MACE-MPA-0 (machine-learned potential) predicts that trigonal Nd$_{2}$O$_{2}$Se [P-3m1, no. 164] has a ΔE$_{f}$ of -3.12 eV per atom.
PET-OMAD-S (machine-learned potential) gives rhombohedral Ag$_{3}$CuBr$_{4}$ [R-3m, no. 166] a ΔE$_{f}$ of -0.31 eV per atom.